{"formula": "N_O point defect close to the interface of amorphous HfO2 on amorphous InGaZn4O7", "case": "d = 1.9 Å from interface 2 into a-InGaZn4O7, first shell 1 Ga / 1 In / 2 Zn", "xc": "TASK", "remark": "one site in one model; a metastable level in HSE06; a nearby site is lower; a lower state of another sort isn't counted; includes a wider rearrangement of the stack; not converged with the cell's size; the same calculation in HSE06 missed its lab check", "transition level above valence band of amorphous InGaZn4O7 (+5/+4) [eV]": 1.17, "transition level above valence band of amorphous InGaZn4O7 (+4/+3) [eV]": 1.02}